| compound | symmetry | case | theory | remark | result |
|---|---|---|---|---|---|
| hexagonal B3Ru2 | P63/mmc | crystal structure from r2SCAN | r2SCAN | - | G/A (ballistic) across (0001) 0.349 ×10¹⁵ S/m²; G/A (ballistic) across (10-10) 0.505 ×10¹⁵ S/m²; G/A (ballistic) across (11-20) 0.538 ×10¹⁵ S/m²; G/A (ballistic) across (10-11) 0.517 ×10¹⁵ S/m² |
| CaPdIn2 | Cmcm | r2SCAN structure, axes a < c < b | PBEsol | - | G/A (ballistic) across (001) 0.567 ×10¹⁵ S/m²; G/A (ballistic) across (100) 0.483 ×10¹⁵ S/m²; G/A (ballistic) across (010) 0.398 ×10¹⁵ S/m²; G/A (ballistic) across (110) 0.477 ×10¹⁵ S/m²; G/A (ballistic) across (101) 0.505 ×10¹⁵ S/m²; G/A (ballistic) across (011) 0.530 ×10¹⁵ S/m² |
| orthorhombic GeHfRh | Pnma | r2SCAN-optimized geometry with lattice parameters b < a < c | PBEsol | - | G/A (ballistic) across (111) 0.457 ×10¹⁵ S/m² |
| orthorhombic NbRh | Pmma | structure optimized with r2SCAN, axes chosen so that a > c > b | LAK | - | G/A (ballistic) across (001) 0.892 ×10¹⁵ S/m²; G/A (ballistic) across (100) 0.678 ×10¹⁵ S/m²; G/A (ballistic) across (010) 0.962 ×10¹⁵ S/m²; G/A (ballistic) across (110) 0.969 ×10¹⁵ S/m²; G/A (ballistic) across (101) 0.881 ×10¹⁵ S/m²; G/A (ballistic) across (011) 1.02 ×10¹⁵ S/m² |
| orthorhombic CoHfP | Pnma | r2SCAN-optimized geometry with lattice parameters b < a < c | LAK | its Fermi surface is small, so slight doping could change this greatly | G/A (ballistic) across (111) 0.0550 ×10¹⁵ S/m² |
| L12 Tl3Y | - | crystal structure from r2SCAN | r2SCAN | - | G/A (ballistic) across (001) 0.638 ×10¹⁵ S/m²; G/A (ballistic) across (110) 0.644 ×10¹⁵ S/m²; G/A (ballistic) across (111) 0.631 ×10¹⁵ S/m² |
| tetragonal Al2Au2Sr | P4/nmm | crystal structure from r2SCAN | LAK | - | G/A (ballistic) across (001) 0.292 ×10¹⁵ S/m²; G/A (ballistic) across (100) 0.633 ×10¹⁵ S/m²; G/A (ballistic) across (110) 0.602 ×10¹⁵ S/m²; G/A (ballistic) across (101) 0.607 ×10¹⁵ S/m²; G/A (ballistic) across (111) 0.590 ×10¹⁵ S/m² |
| SrNi2Sb2 | I4/mmm | r2SCAN structure | PBEsol | - | G/A (ballistic) across (001) 0.565 ×10¹⁵ S/m²; G/A (ballistic) across (100) 0.493 ×10¹⁵ S/m²; G/A (ballistic) across (110) 0.485 ×10¹⁵ S/m²; G/A (ballistic) across (101) 0.512 ×10¹⁵ S/m²; G/A (ballistic) across (111) 0.499 ×10¹⁵ S/m² |
| Sr3In4Pb | Cmcm | r2SCAN structure, axes a < b < c | HSE06 | - | G/A (ballistic) across (111) 0.117 ×10¹⁵ S/m² |
| CsCl-type AgLa | Pm-3m | crystal structure from r2SCAN | LAK | the lattice has imaginary phonons at 295 K in one or more functionals | G/A (ballistic) across (001) 0.596 ×10¹⁵ S/m²; G/A (ballistic) across (110) 0.640 ×10¹⁵ S/m²; G/A (ballistic) across (111) 0.669 ×10¹⁵ S/m² |
| cubic Bi2Pt3Se2 | I213 | crystal structure from r2SCAN | PBEsol | - | G/A (ballistic) across (001) 0.232 ×10¹⁵ S/m²; G/A (ballistic) across (110) 0.228 ×10¹⁵ S/m²; G/A (ballistic) across (111) 0.230 ×10¹⁵ S/m² |
| tetragonal LaOs2Si2 | I4/mmm | - | LAK | not checked against measurements | G/A (ballistic) across (001) 0.621 ×10¹⁵ S/m²; G/A (ballistic) across (100) 0.384 ×10¹⁵ S/m²; G/A (ballistic) across (110) 0.386 ×10¹⁵ S/m²; G/A (ballistic) across (101) 0.432 ×10¹⁵ S/m²; G/A (ballistic) across (111) 0.393 ×10¹⁵ S/m²; ballistic conductance per area, mean over all planes 0.472 ×10¹⁵ S/m² |
| orthorhombic RhSiTi | Pnma | r2SCAN-optimized geometry with lattice parameters b < a < c | r²SCAN+SOC | - | G/A (ballistic) across (001) 0.509 ×10¹⁵ S/m²; G/A (ballistic) across (100) 0.390 ×10¹⁵ S/m²; G/A (ballistic) across (010) 0.497 ×10¹⁵ S/m²; G/A (ballistic) across (110) 0.462 ×10¹⁵ S/m²; G/A (ballistic) across (101) 0.467 ×10¹⁵ S/m²; G/A (ballistic) across (011) 0.506 ×10¹⁵ S/m² |
| orthorhombic Ba2Bi3 | Immm | r2SCAN-relaxed structure, a < b < c | r2SCAN | without dispersion, so weakly bound layers or chains may lie too far apart | G/A (ballistic) across (111) 0.288 ×10¹⁵ S/m² |
| hexagonal AuMg3 | P63/mmc | crystal structure from r2SCAN | HSE06 | - | G/A (ballistic) across (0001) 0.411 ×10¹⁵ S/m²; G/A (ballistic) across (10-10) 0.548 ×10¹⁵ S/m²; G/A (ballistic) across (11-20) 0.533 ×10¹⁵ S/m²; G/A (ballistic) across (10-11) 0.541 ×10¹⁵ S/m² |
| orthorhombic MoP2 | Cmc21 | structure optimized with r2SCAN, axes chosen so that b > c > a | r²SCAN+SOC | - | G/A (ballistic) across (001) 0.184 ×10¹⁵ S/m²; G/A (ballistic) across (100) 0.165 ×10¹⁵ S/m²; G/A (ballistic) across (010) 0.0917 ×10¹⁵ S/m²; G/A (ballistic) across (110) 0.162 ×10¹⁵ S/m²; G/A (ballistic) across (101) 0.168 ×10¹⁵ S/m²; G/A (ballistic) across (011) 0.178 ×10¹⁵ S/m² |